{"compound": "InSiTe3", "space_group": "R-3", "method": "HSE06+D3", "calculated least direct gap [eV]": 1.28, "density [g/cm³]": 6.03, "energy above competing phases [meV/atom]": -74}
{"compound": "silver tetrathiotungstate", "space_group": "I-42m, #121", "method": "HSEsol", "calculated least direct gap [eV]": 2.46, "calculated band gap with spin-orbit coupling [eV]": 2.09, "density [g/cm³]": 5.04, "energy above competing phases [meV/atom]": 126}
{"compound": "sodium lithium selenide (NaLiSe)", "space_group": "Pnma, #62", "method": "HSE06", "calculated least direct gap [eV]": 3.49}
{"compound": "AlPNCl5", "space_group": "P-1, #2", "method": "r²SCAN+D4", "calculated least direct gap [eV]": 4.56}
{"compound": "mercury zinc sulfide (HgZnS2)", "space_group": "I-42d, #122", "method": "HSE06", "calculated least direct gap [eV]": 1.66}
{"compound": "radium calcium molybdenum oxide (RaCaMo2O8)", "space_group": "P-3m1, #164", "method": "HSE06", "calculated least direct gap [eV]": 6.07, "density [g/cm³]": 4.14, "energy above competing phases [meV/atom]": 19}
{"compound": "NiCr2Se4", "space_group": "C2/m", "method": "r²SCAN", "calculated least direct gap [eV]": 0.37}
{"compound": "potassium sodium zinc phosphide (KNaZn2P2)", "space_group": "P-3m1, #164", "method": "HSE06", "calculated least direct gap [eV]": 1.73, "density [g/cm³]": 3.15, "energy above competing phases [meV/atom]": -1}